First-principles data

According to HSE12, Au substituting for Cu in Hf4RhCu (space group P4/mmm) (1 in 4) has an electronic density of states near the Fermi level (within about 0.4 eV) of 0.423 states/eV per atom.
At the HSE06+D3(BJ) level, an atomically thin sheet of Hf3SnSe6Te2 (space group Cm) (1L) (remark: doubtful: it includes the strain energy of another functional's geometry) shows an E_form of -0.94 eV per atom.
At the HSE06+D3(BJ) level, an atomically thin sheet of YBr3 (space group R-3) (number of layers: 4) shows a computed Eg^dir of 5.258 eV and a hole effective mass (harmonic mean over directions) of 5.999 m_e.
According to HISS, a (1 0 0)-oriented surface of ScNbSi (space group I4/mmm) (d_slab = 3.8 Å) has a computed band-gap energy of 0.00 eV.
At the DFT-PBEsol level, AgZnPS2O2 (space group C2) shows a mean high-frequency relative permittivity of 4.681 and a n∞ (orientational average) of 2.164.
According to DFT-PBEsol, a neutral F vacancy (site 3 of 3) in MgMoF5 (space group C2/c) (28-atom cell) (remark: not the ground state) has a computed largest gap near EF of 0.809 eV and a computed E_LUMO − E_HOMO of 0.809 eV.
According to PET-MAD-S 1.6 (machine-learned potential), Mg2SeS (space group Fmm2) has a K0 of 37 GPa.
According to DFT-PBEsol, Co3Ga4 (space group C2/m) has a volume per atom of 12.7 Å3/atom.